When a sheet of Cd3ZnBr8 (on the lattice of Cd3ZnCl8) is calculated with RPBE, the E_vac − E_CBM is 2.95 eV.